formula, symmetry, theory, remark, energy of mixing from Al2Sn2Se3S and Al2Ge2Se3S in the Fmm2 structure [meV/atom]
Al2SnGeSe3S, Cm, PET-MAD-S 1.6 (machine-learned potential), doubtful: the cell and its end members may not have kept one structure, -5.218